Calculated properties

- Rh<sub>2</sub>Mn<sub>9</sub>Te<sub>9</sub> in P-3: DFT (r2SCAN) (remark: the magnetic order is undecided) largest site-resolved magnetic moment 4.33 μB, spontaneous magnetization 0.58 T, magnitude of the spin polarisation P at the Fermi energy 100 %, FM stabilisation energy against the most favourable competing order -17 meV per magnetic atom
- Cu<sub>4</sub>Bi<sub>2</sub>Y<sub>3</sub>O<sub>6</sub> in P-3m1: DFT (r2SCAN) ΔH<sub>f</sub> -2.00 eV atom⁻¹
- Ra<sub>2</sub>LiPO<sub>2</sub>N<sub>2</sub>(010) surface in Cmc2<sub>1</sub>: band alignment in G0W0 (on r2SCAN's bands) G0W0 ionization potential 2.67 eV, electron affinity χ at the G_0W_0 level -1.64 eV
- Bi<sub>6</sub>Rh<sub>2</sub>Ni in P2<sub>1</sub>/c: DFT (r2SCAN) mean atomic volume 24.6 A^3/atom
- Hf2NbSi2 in P4/mbm, (210) surface: DFT (r2SCAN) surface energy 2.59 J m⁻²
- Mg<sub>4</sub>CuO<sub>5</sub> in C2/m: r2SCAN+U ρ<sub>calc</sub> 4.25 g/cm^3, energy relative to competing phases 21 meV per atom
- GaNb<sub>3</sub>Si<sub>5</sub> in P3<sub>1</sub>21: DFT (r2SCAN) minimum plasma energy ħω_p over all directions 2.83 eV, largest principal value of the plasma frequency tensor 3.66 eV, intraband plasma frequency for a-axis polarisation 2.83 eV, b-axis plasma frequency 2.83 eV, plasma frequency for light polarized along c 3.66 eV, root-mean-square Fermi speed ⟨v_F²⟩^(1/2) 5.41 10⁵ m/s
- Sn<sub>2</sub>RbCsO<sub>3</sub> in R-3m: hybrid DFT (HSE06) calculated energy band gap 1.83 eV
- lithium nickel vanadate (LiNiVO<sub>4</sub>) in P4<sub>1</sub>22, gap: HSE06, wavelength: 589, thickness: 500: r2SCAN+U with independent particles and HSE06's gap polarization-dependent absorption edge shift 0.06 eV, absorption coefficient at 589 nm 0.00 per μm, theoretical maximum solar cell efficiency for a film 500 nm thick 0.1 %, high-frequency dielectric constant ε<sub>∞</sub> in the independent-particle approximation 4.74, Abbe number (ν<sub>d</sub>) 20.0
- Zr<sub>13</sub>C<sub>8</sub>Se<sub>8</sub> in R-3m: DFT (r2SCAN) magnetic moment per atom 0.00 μ_B/atom
- Pd7RhS8 in Pm, (010) surface, slab: large: RPBE RPBE-calculated adsorption energy E<sub>ads</sub> for OH 1.13 eV, RPBE-calculated adsorption energy E<sub>ads</sub> for OOH 4.55 eV, OH adsorption energy minus OOH adsorption energy using the RPBE functional -3.43 eV
- HgCd2Te3 in Cc: G0W0 from r2SCAN (with r2SCAN's spin-orbit coupling added) calculated lowest direct G₀W₀ quasiparticle gap including SOC 0.78 eV, calculated G₀W₀+SOC gap difference E<sub>g</sub>(direct) − E<sub>g</sub>(fundamental) 0.00 eV